Simulation summary

According to DFT-r2SCAN, SrPbF4 (strontium lead fluoride) in No. 123 has a density of 6.13 g/cm³, an energy above competing phases of 0 meV/atom and a cohesive energy of 4.75 eV/atom.